DFT results

HfO₂, polar orthorhombic phase (Pca21), (001) film, εxx = εyy = -1%
functional: LDA
remark: not checked against measurements
lattice parameter a: 5.131 Å
unit-cell parameter b: 4.928 Å
lattice constant c: 5.032 Å

AlN:Mg,Si (25 and 25 cat%, respectively), layered hexagonal structure with the layers fixed flat, fully relaxed Al₂₄Mg₁₂Si₁₂N₄₈ supercell, one special quasi-random structure
functional: r²SCAN+rVV10
remark: not checked against measurements
lattice parameter a: 3.305 Å
lattice constant c: 4.160 Å

wurtzite AlN alloyed with Ca and Hf at 12.5% and 12.5% of the cation sites, respectively, fully relaxed Al₃₆Ca₆Hf₆N₄₈ supercell, one special quasi-random structure
functional: PBEsol
remark: not checked against measurements
lattice parameter a: 3.263 Å
lattice constant c: 5.073 Å

wurtzite AlN alloyed with Sr and Ti at 4.17% and 4.17% of the cation sites, respectively, fully relaxed Al₄₄Sr₂Ti₂N₄₈ supercell, one special quasi-random structure
functional: HSE06
remark: not checked against measurements
lattice parameter a: 3.149 Å
lattice constant c: 5.011 Å